{"compound": "interstitial H near the interface of amorphous HfO2 on amorphous InGaZn4O7", "system": "1.6 Å into the amorphous InGaZn4O7 from interface 2, bonded to 1 O at charge +1, bonded to 1 Hf + 2 Zn at charge -1", "method": "HSE06", "remark": "one site in one model; shallow levels aren't counted", "only stable charge state within the gap of amorphous InGaZn4O7 [e]": 1}
{"compound": "V_O + F near the interface of a-Al2O3 on a-InGaZn4O7", "system": "1.0 Å from interface 1 on the amorphous InGaZn4O7 side", "method": "HISS", "remark": "one site in one model; shallow levels aren't counted", "only stable charge state within the gap of amorphous InGaZn4O7 [e]": 1}